First-principles data

* tetragonal SnO2(101)/orthorhombic Mg2SiO4(100): r²SCAN+rVV10 work of separation 1.83 J/m², shortest distance across 1.96 Å, interface dipole 2.20 eV
* Pbam PbZrO3(001), distorted by relaxation, on Fm-3m TiN(100): r²SCAN+rVV10 (remark: this method missed its lab check) static permittivity of the film's bulk crystal along the normal 89.1, electronic permittivity of the film's bulk crystal along the normal 5.72
* MoRu in contact with HfSiO4: DFT (r2SCAN) (remark: a learned potential made the glass; this method failed a lab check: effective work function on HfO₂) effective work function 4.320 eV
* cubic RuSi(100) covered by tetragonal MoO2(001): r²SCAN+rVV10 with HSE06 band edges (remark: this method failed a lab check: a barrier's change between two metals on one substrate) electron barrier 0.42 eV, hole barrier 0.28 eV
* NbRh on AlGaN2(000-1): r²SCAN with HSE06 band edges (remark: this method failed its lab check) electron barrier 1.49 eV, hole barrier 2.70 eV
* cubic Nb3Sn(110)/chalcopyrite CuInTe2(110): r²SCAN+rVV10 (remark: this method failed a lab check: work of separation) work of separation 2.60 J/m²
* Rh(111)/YPO4(100) (zircon type) stack: r²SCAN+rVV10 (remark: this method failed a lab check: a work of adhesion's change between two substrates) work of separation 0.96 J/m², work of adhesion (at most twice the metal's surface energy) 0.96 J/m², contact angle 130 degrees
* P63/mmc MoSe2(0001) on P-3m1 HfS2(0001): r²SCAN+rVV10 with HSE06 band edges valence offset (film less substrate) 1.48 eV, conduction offset (film less substrate) 1.04 eV